Calculations on Ag3AuInSn (P3m1) with DFT (LDA) yield a calculated energy gap of 0.00 eV.
Calculations on GeSn3V4 (P-43m) with PET-OMat-S (machine-learned potential) (remark: not the ground state) yield a lowest optical-branch frequency at the BZ center (negative for an imaginary mode) of -59.57 cm⁻¹.
Calculations on InMgS4SnTl (I222) with rev-vdW-DF2 yield a hole eff. mass (directional harmonic avg.) of 0.494 m₀.
Calculations on CGe3Si6Sn2 (C2) ((001) in-plane biaxial strain of +0.8%) with SCAN (remark: doubtful: the gap is so narrow that the bands may be crossed or inverted) yield a calculated energy gap of 0.09 eV.
Calculations on Br2CaSr (R-3m) with DFT-PBEsol yield a Debye temperature from elastic constants of 127.8 K.
With AM05, we obtain for Ca3NbO9SrTa (P3m1) a mean atomic volume of 15.0 Å3/atom.
Calculations on InAl2P2Bi (I-4m2) with DFT-PBEsol yield a lowest optical-branch frequency at the BZ center (negative for an imaginary mode) of 51.48 cm⁻¹.
Calculations on SrMgS2O8 (P-3m1) with HSE06+BSE yield an Eb (lowest direct exciton) of 1.158 eV and a n_BSE(589 nm) of 1.646.
With DFT-r2SCAN, we obtain for SnSi4O9 (C2) an average first-shell bond length around the Si site of 1.685 angstrom.
With TPSSh, we obtain for AlBiGaSb (Cc) a calculated energy gap of 0.41 eV.
Calculations on Ba3Br2H6Sr (Cm) with GW (G0W0 from r2SCAN) yield a calculated energy gap of 3.98 eV.
With DFT-PBEsol, we obtain for CsInO2 (R-3m) an enthalpy of formation of -1.53 eV atom⁻¹.
Calculations on CNNb2Ta2 (Imm2) with PET-OMat-S (machine-learned potential) yield a VRH shear modulus G of 67.12 GPa, an E_Hill of 181.9 GPa, a νH of 0.355, an aggregate compressional wave velocity VP of 5.143 km s⁻¹, a transverse wave speed cT in a polycrystalline solid of 2.436 km s⁻¹ and a Debye temperature from elastic constants of 338.3 K.
With DFT-r2SCAN, we obtain for CSiSn (P-3m1) (-1.5% uniaxial deformation along [1-100]) a cell length a of 3.616 angstrom, a unit-cell edge length c of 9.291 angstrom, a mass density of 4.969 g/cm^3, an avg. NN distance rNN of 2.024 angstrom, a minimum first-shell distance around C of 1.560 angstrom and a longest C bond length in the first coordination shell of 1.560 angstrom.
With DFT-HSE06, we obtain for Bi2O2Te (I4/mmm) (+1.6% biaxial strain in the (110) plane, other dimensions held) a calculated direct gap Eg,dir of 1.508 eV, a ΔE vs. the undeformed cell of 5.786 meV/atom and a mean biaxial stress (tension positive) of 2.758 GPa.
Calculations on AgAl4Mg (C2/m) with DFT-PBEsol yield a density of electronic states g(E) within roughly 0.2 eV on either side of the Fermi level of 0.371 states/eV per atom.